First-principles data

Q: What does r2SCAN, with a core hole give for BaCu8P4 in I4/m (element: P)?
A: The average P 2p3/2 binding energy (core-hole method) is 128.42 eV and the range of P 2p3/2 core-level binding energies across sites is 0.00 eV.